| compound | symmetry | case | functional | remark | result | expt. |
|---|---|---|---|---|---|---|
| layered lithium niobite | - | +2% uniaxial deformation along [11-20] | MN12-SX | - | computed band gap E_g 2.30 eV | - |
| barium strontium germanide BaSrGe | F-43m | - | MS-PBEl | - | V/N 41.9 Å3/atom | - |
| Zr-Cu-Ag compound Zr4CuAg | P4/mmm | - | r²SCAN | - | ρ 7.311 g cm⁻³; mean nearest-neighbour distance 2.938 Å; unit cell dimension a 3.243 Å; unit-cell edge length c 11.58 Å; average of the 12 shortest interatomic distances from the Cu site 2.983 Å | - |
| In3AlAs2Sb2 | Pmm2 | +1% uniaxial deformation along [010] | LDA | - | E_strained − E_unstrained 0.645 meV/atom; uniaxial stress (+ tensile, − compressive) 0.715 GPa | - |
| Mg-Zr compound Mg3Zr | P-6m2 | - | HSE06 | - | computed band gap E_g 0.00 eV | - |
| Hf-Au-In compound HfAuIn | F-43m | - | PBEsol | - | G_H 58.28 GPa; isotropic Young's modulus in the Voigt–Reuss–Hill (VRH) scheme 151.5 GPa; elastic tensor component C11 186.6 GPa; elastic tensor component C12 95.90 GPa; elastic tensor component C44 68.95 GPa | - |
| PdNiSn | P42/mmc | - | PET-OMat-S (machine-learned potential) | - | G_H 28.38 GPa; isotropic Young's modulus in the Voigt–Reuss–Hill (VRH) scheme 78.71 GPa; elastic tensor component C11 185.7 GPa; elastic tensor component C12 38.67 GPa; elastic tensor component C13 109.8 GPa; elastic tensor component C33 187.1 GPa | - |
| Ba4Bi2O | I4mm | on the lattice of Sr4Bi2O | HSE06 | - | computed minimum direct band gap 0.733 eV | - |
| BeCdGeS2O2 | C2 | - | SCAN0 | - | energy relative to the composition-weighted average of BeCdGeO4 and BeCdGeS4 in their I-4 forms 42.71 meV/atom | - |
| K4OBrI | I4mm | - | MACE-MPA-0 (machine-learned potential) | - | G_H 6.67 GPa; isotropic Young's modulus in the Voigt–Reuss–Hill (VRH) scheme 17.33 GPa; elastic tensor component C11 26.12 GPa; elastic tensor component C12 6.99 GPa; elastic tensor component C13 8.26 GPa; elastic tensor component C33 30.15 GPa | - |
| Y-Sc-Ag compound YScAg4 | Cmmm | - | PBEsol | - | softest optical mode frequency at q = 0 (negative if unstable) 22.58 cm⁻¹; electron-phonon coupling parameter 0.158; electronic MFP λ_e (T = 300 K) 16.24 nm | - |
| zirconium niobium aluminum carbide ZrNbAlC | P63mc | - | HSE06 | - | V/N 15.6 Å3/atom | - |
| yttrium scandium indium nitride YScInN3 | P3m1 | under biaxial strain of -2% in the (0001) plane | LDA | - | V/N 12.0 Å3/atom | - |
| indium gallium phosphide In4GaP5 | I-4 | - | PBEsol | without LO-TO splitting | highest-frequency Γ mode without LO–TO splitting 351 cm⁻¹ | - |
| AgCuZnSnTe4 | I-4 | - | PBEsol | - | elastic tensor component C44 25.39 GPa; polycrystalline Poisson's ratio ν (Hill average) 0.338; longitudinal wave velocity of the polycrystalline aggregate 3.488 km s⁻¹; v_t (polycrystal) 1.724 km s⁻¹; Θ_D (elastic) 186.4 K | - |
| Au-Pd-In compound AuPd3In2 | Amm2 | - | PBEsol | without LO-TO splitting | highest-frequency Γ mode without LO–TO splitting 185 cm⁻¹ | - |
| Pd3In | Pm-3m | +2% uniaxial strain along [001] | HSE06 | - | V/N 16.1 Å3/atom | - |
| Zr-Cu compound ZrCu2 | Cmcm | - | PBEsol | without LO-TO splitting | highest-frequency Γ mode without LO–TO splitting 209 cm⁻¹ | - |
| ZnAl2O4 spinel | Fd-3m | -1% biaxial strain in the (110) plane | PBEsol | - | E_strained − E_unstrained 2.404 meV/atom; half-trace of the in-plane stress tensor (compression negative) -4.102 GPa | - |
| tetragonal potassium azide | - | -1% uniaxial deformation along [100] | r²SCAN | - | softest optical mode frequency at q = 0 (negative if unstable) 103.6 cm⁻¹; average ε_∞ 2.486; directionally averaged long-wavelength refractive index 1.577 | unstrained KN3 (I4/mcm): electronic permittivity = 2.3 |
| Pd-Cu-Ga compound PdCuGa2 | Fm-3m | - | LDA | - | average DOS within approximately ±0.2 eV of the Fermi level 0.215 states/eV per atom; average Fermi velocity 11.55 10⁵ m/s | - |
| Cd4ZnSTe4 | R3m | -1.5% biaxial strain in the (11-20) plane | r²SCAN | without LO-TO splitting | highest-frequency Γ mode without LO–TO splitting 276 cm⁻¹ | - |
| La-Ag-In-Ga compound LaAgInGa2 | Imm2 | - | PBEsol | without LO-TO splitting | highest-frequency Γ mode without LO–TO splitting 224 cm⁻¹ | - |
| BaCd2Pb3S6 | C2/m | - | WC | doubtful | orientationally averaged effective hole mass (harmonic average) 0.512 m_0 | - |